r2SCAN gives the (010) surface of Pb5CdSe6 (space group C2/m) (6.4 Å film) an average nearest-neighbor distance ⟨d_NN⟩ of 2.913 Å, a film thickness (nucleus to nucleus) of 4.068 Å and a separation of the closest pair of atoms of 2.827 Å.

HSE06 gives the AlInPSb(010) surface (space group Cc, #9) (thickness t = 4.2 Å) an average nearest-neighbor distance ⟨d_NN⟩ of 2.446 Å, a film thickness (nucleus to nucleus) of 3.267 Å and a separation of the closest pair of atoms of 2.294 Å.